Within DFT-PBE, ordered AlAs0.5P0.5 in P-4m2 is found to have a bulk modulus K of 75 GPa.
Nb2CN in Pmmn was studied in PET-OMAD-S (machine-learned potential), where its mean atomic volume equals 10.8 Å3/atom.
The (001) surface of tetragonal WSi2 in I4/mmm (15.6 Å film) was studied in BLYP, where its work function φ equals 4.14 eV. Experimentally, WSi2 (I4/mmm) has a work function of 4.7 eV (300 K).
Within DFT-PBEsol, a substitutional tin impurity at the antimony site (Sn_Sb) in ordered BaCuP0.5Sb0.5 in P-6m2 (1-in-4 replacement) is found to have an electronic density of states near the Fermi level (within about 0.4 eV) of 0.273 states/eV per atom.